First-principles data

Task: estimate the r²SCAN on HSE06 geometries result for the B(Al)-Ga(Al) complex in wurtzite AlN in P6₃mc, #186 (charge +1, spin 1/2, about C1 symmetry, nucleus: N with 3 Al at 1.88 to 1.90 Å, with the most spin).
Answer: ¹⁴N nuclear quadrupole coupling constant 5.68 MHz and atomic spin population (Voronoi partitioning) 0.787 electrons

Task: estimate the HSE06 result for Cu(Hf) in hafnon (HfSiO₄) (charge 0, spin 3/2, about Cs symmetry, nucleus: O with 1 Si at 1.63 Å, 1 Cu at 1.98 Å and 1 Hf at 2.27 Å, 1.98 Å from the atom with the most spin) (remark: a lower, rearranged state exists; the ground state is unsure).
Answer: Np↑ − Np↓ in the atom's PAW sphere 0.104 electrons

Task: estimate the DD-RSH-CAM result for bismuth replacing aluminum in Al1 Ga3 P4 in P-43m, No. 215 (an ordered alloy).
Answer: photoluminescence linewidth at room temperature for recombination of a valence-band hole with the defect in charge state 0 0.22 eV

Q: What does r²SCAN+rVV10 give for Pca2₁ HfO₂ with 6.25% Pr on cation sites, compensated by vacancies on 1.56% of O sites (fully relaxed at zero stress, one Hf₃₀Pr₂O₆₃ special quasirandom structure, uniform switching path that exchanges the polar and spacer layers) (remark: not checked against measurements)?
A: The energy difference between the reversed and initial states at fixed dopant positions is 26.2 meV per formula unit and the half the switched polarization along c is 48.0 μC/cm2.

Q: What does rev-vdW-DF2 give for the band of the C-C stretch of CH3 bonded to C (mixed with the rock of CH3 bonded to C; the highest in wavenumber of 3 such; 3 modes per cell) at the reacting site after the step Hf(NEtMe)4 → Hf(NEtMe)3* + NEtMe* on bare buckled-dimer Si(100)-p(2×2) surface (supercell cross-section 1.2 nm²) (remark: the product may have lower forms)?
A: The mean length of the bonds involved in the stretch is 1.526 Å.

Task: estimate the r²SCAN+rVV10 result for Ca adatom on freestanding h-BN (monolayer) with a Stone-Wales bond-rotation defect (at the site with the largest binding energy) (remark: the atom heals the defect).
Answer: z − z_mid, with z_mid the mid-plane of the sheet 3.55 Å, Bader charge on the Ca atom 0.14 e, site-projected moment of Ca (Hirshfeld scheme) 0.00 μB, total magnetisation 0.0 μB, minimum Ca–N distance 3.54 Å and minimum Ca–B distance 3.82 Å

Task: estimate the r²SCAN+rVV10 result for an isolated slab with 5 metal-atom layers built from bulk P21/c Hf₀.₅Zr₀.₅O₂ in the (111) orientation (alternating Hf and Zr planes, 4 HF adsorbed per 49 Å² cell on each surface) (remark: not checked against measurements).
Answer: surface stress along the 7.29 Å cell edge (tensile positive) -1.32 N/m, in-plane surface stress normal to the 7.29 Å lattice vector (positive = tensile) -0.33 N/m and abs. shear surface stress (along the 7.29 Å cell axis) 0.10 N/m

Q: What does DD-r²SCAN give for the S(O)-V(O) complex in beta-Ga₂O₃ (on O bonded to 3 Ga at 1.91 Å on average and O bonded to 3 Ga at 1.91 Å on average, magnetization 0 μB per cell at charge +2 and 1 μB per cell at charge +1, not the lowest-energy form at charge +2) (remark: one charge is never the lowest (negative U))?
A: The trap level Et − Ev (+/2+) is 4.01 eV and the trap depth Ec − Et (+/2+) is 1.53 eV.

Task: estimate the PBEsol on r²SCAN geometries result for the recoil ejection of AlO from the surface of clean Al(111) + 3.6 O/nm² (outward-normal kick to the whole AlO group incl. shared ligands, 6 Al-Al, 1 Al-O and 2 O-Al bonds to the surface, Al 0.61 Å below the highest atom, 0.83 nm² cell, 0 K) (remark: the same calculation in r2SCAN missed its lab check on differences between elements' cohesive energies).
Answer: frozen-fragment dissociation energy for loss of neutral AlO 7.75 eV

Task: estimate the optB88-vdW on rev-vdW-DF2 geometries result for an ordered monolayer of the amine C4H11N (R-NH2 → RNH2*, R = butyl) on bare rutile TiO2(110) (remark: not checked against measurements; sensitive to the slab's thickness; a small difference, which magnifies errors; at one density or more, not every molecule is bonded to the surface).
Answer: differential reaction energy per molecule from 3.49 to 5.23 molecules/nm² (negative = favorable) -0.9 eV

Q: What does TASK on r²SCAN geometries give for InN (P63mc) with Te on 1.39% of the N sites (4.5×10²⁰ cm⁻³) (periodic array of neutral dopants, at the undoped r2SCAN lattice, no spin-orbit coupling) (remark: the same calculation in HSE06 missed its lab check)?
A: The calculated Δ(EC − EV) of the pristine host with the same density n of jellium-compensated electrons is -0.024 eV, the optical bandgap increase of the undoped host with as many excess electrons in a homogeneous neutralizing background is 1.263 eV, the optical effective mass for the same electron doping modelled by a uniform neutralising background instead of dopants is 0.307 mₑ and the unscreened ħω_p (undoped host, same electron count, jellium background) is 1.41 eV.

Q: What does RPBE on rescaled r²SCAN geometries give for the N-S pair (interstitial N and S on Mo's site) in Mo in Im-3m (108-site supercell, 2.84 Å apart, sharing no host neighbours, N beside 5 Mo) (remark: not checked against measurements; the interaction reaches far, so further shells and periodic images may matter)?
A: The binding energy Eb (positive values indicate an attractive interaction) is 0.610 eV.

Task: estimate the r²SCAN ΔSCF result for an O atom (bonded to 3 Hf at 2.01 to 2.12 Å; 2.9 Å from the defect's centre; 3.4 Å into the monoclinic HfO2(001) from the electrode's outer plane) at N on O's site (1.7 Å into the monoclinic HfO2(001) from the electrode's outer plane) in a stack of monoclinic HfO₂(001) film with Ti₃AlC(001) top and bottom electrodes (remark: atoms' shifts narrowly missed their lab check; one small model of the interface; atoms move off their sites; the stack's own moments are left out; the shift's zero is unsure by a few tenths of an eV).
Answer: O 1s XPS chemical shift relative to the average binding energy 3–5.5 Å from the metal electrode in defect-free monoclinic HfO₂(001) -0.58 eV

Task: estimate the RPBE result for a single Ru adatom on Co(0001) with a quarter monolayer of I (remark: not checked against measurements; the search for paths was incomplete; the added element's arrangement is assumed).
Answer: lowest-barrier direction's hop activation energy 0.384 eV and hopping barrier in the direction with the second-lowest diffusion barrier 0.393 eV

Q: What does LC-ωPBE-D3(BJ)/SMD//B3LYP-D4 give for Si–Si bond oxidation in SiH(SiH₃)₂-SiH₃ (Si cluster model) by aqueous HO₂⁻ (+2 explicit H₂O, c(etchant) = 1 mol/L, stepwise oxidation, alternative to the most favorable path found) (remark: this method missed its lab check)?
A: The activation free energy at 25 °C (largest rise from the reactants or any earlier minimum) is 87.2 kJ/mol.

Q: What does HSE06 give for Sc on Y's site in cubic Y2O3 in Ia-3 (in its lowest form at each charge) (remark: the supercell may bias an open shell's anisotropy; not checked against measurements)?
A: The thermodynamic transition level ε(0/-1) relative to the valence band maximum at a hydrostatic volumetric strain of -1.5% is 5.488 eV, the thermodynamic transition level ε(0/-1) relative to the valence band maximum at a hydrostatic volumetric strain of +1.5% is 5.394 eV, the charge transition level ε(0/-1) relative to the VBM at -2% biaxial strain in the (001) plane, most favorable defect orientation is 5.479 eV, the charge transition level ε(0/-1) relative to the VBM at +2% biaxial strain in the (001) plane, most favorable defect orientation is 5.327 eV, the (0/-1) charge transition level above the VBM at -1% strain under uniaxial stress along [110], most favorable defect orientation is 5.438 eV and the (0/-1) charge transition level above the VBM at +1% strain under uniaxial stress along [110], most favorable defect orientation is 5.409 eV.

Task: estimate the PBEsol result for the band of the symmetric N-C stretch of CH3 bonded to N (mixed with the N-N stretch of NH bonded to Hf and N; one mode per cell) at the reacting site after the step O-HfCl3* + Me2NNH2 → O-HfCl2(NHNMe2)* + HCl (earlier: HfCl4 binds at O-H and loses Cl as HCl) on α-cristobalite SiO2(101) with 4.9 single silanols per nm² (1.6 nm² cell) (remark: such values missed their lab check in r2SCAN+rVV10; the product may have lower forms).
Answer: ω_harm 830 cm-1

Q: What does r²SCAN+rVV10//rev-vdW-DF2 give for IrF₆(g) + (1/2) Si₃H₈(g) = IrSi(s) + (1/2) SiF₄(g) + 4 HF(g) (remark: this method missed its lab check, putting depositions too far uphill)?
A: The E_elec(products) − E_elec(reactants) is -10.38 eV, the Gibbs free energy of reaction at 200 °C and 1 bar partial pressure of each gas is -12.03 eV, the Gibbs free energy of reaction at 300 °C and 1 bar partial pressure of each gas is -12.40 eV and the Gibbs free energy of reaction at 400 °C and 1 bar partial pressure of each gas is -12.78 eV.

Task: estimate the TASK result for a regular Si-Si bond with added H and F near the interface of SiO2 on Si0.75Ge0.25(001) strained to Si (d_int = 1.6 Å (in Si₀.₇₅Ge₀.₂₅, from interface #1)) (remark: one site in one model; one charge is only metastable; the passivant doesn't stay bonded at the defect; the defect moves or rebonds away from this site; the same calculation in HSE06 missed its lab check).
Answer: (+2/+1) charge transition level above the VBM of Si₀.₇₅Ge₀.₂₅ -1.29 eV

Task: estimate the LAK on r²SCAN geometries result for an In atom (bonded to 6 O; 2.67 Å from the defect) at an O vacancy holding two H (charge +2; as one H on metal and a hydroxyl; the missing O was bonded to 2 Ga and 1 Zn; nearest metals Ga at 1.8 Å, Ga at 1.9 Å, Zn at 2.6 Å, Zn at 3.2 Å and Ga at 3.4 Å) in amorphous In-Ga-Zn oxide (In:Ga:Zn = 1:3:6) (remark: such values missed their lab check, which had only other elements; a learned potential made the glass).
Answer: C_Q(¹¹⁵In) -241 MHz

Task: estimate the rev-vdW-DF2//r²SCAN+rVV10 result for the etch step XeF2(g) → F (on 1 W) + XeF (near the surface, with no covalent bond to it) (XeF2 breaking its Xe-F bond) on bare tetragonal W2N(001), of the β-Mo2N type (1.46 nm^2 surface supercell) (remark: not checked against measurements; its electronic state is in doubt; the surface is metastable, as it has a lower form).
Answer: reaction energy ΔEr from the isolated reactants to the product -4.17 eV

Task: estimate the r²SCAN molecular dynamics result for one impact of a neutral 35 eV Ar atom on single WSe₂ sheet (impinging along the normal 0.1 Å from the top atom (Se), path 0.10 Å from Se at the top and 1.81 Å from W sunk 1.7 Å below the top, 0 K substrate, snapshot at maximum force on the projectile) (remark: one trajectory, not a mean).
Answer: instantaneous force on the projectile 72.4 eV/Å, distance r from the incident particle to the nearest Se atom 1.46 Å, projectile depth d below the host's uppermost atom (d < 0 above it) -1.33 Å and kinetic energy E_kin of the bombarding particle 6.15 eV

Task: estimate the HSE06-D3(BJ)//r²SCAN+rVV10 result for the etch step *In + *AsH2 + HF(g) → *In-F + AsH3(g) (HF turning AsH2 into AsH3, with its F going to In; once the site has reacted with 2 HF) on bare In0.5Ga0.5As(110) (1.46 nm² cell) (remark: its k-points omit Γ, so the gap may be too wide; the alloy is an ordered stand-in).
Answer: calculated Eg of the thin slab before reaction, surface states included 2.05 eV, vacuum-aligned HOMO level of the starting slab -5.65 eV, E_LUMO (slab, before reaction, vs. vacuum) -3.60 eV, calculated HOMO–LUMO gap of the thin slab after the step (including surface states, any gaseous product removed) 2.04 eV, vacuum-aligned highest occupied level of the product slab, free of gaseous products -5.90 eV and lowest unoccupied energy level of the slab relative to vacuum after the reaction step and removal of any gaseous product -3.86 eV

Task: estimate the ωB97M-V//r²SCAN+rVV10 result for the reaction Zn(CH3)2(g) → ZnCH3* + CH3* (dissociative adsorption; ZnCH3 goes to the Sb atom and CH3 to the In atom) at two bonded surface atoms (bare In and bare Sb) on adsorbate-free InSb(110) (periodic surface cell, 1.80 nm²) (remark: not checked against measurements).
Answer: adsorption energy prior to reaction, negative for binding -0.79 eV and overall reaction energy, from the separated reactants to the product -0.99 eV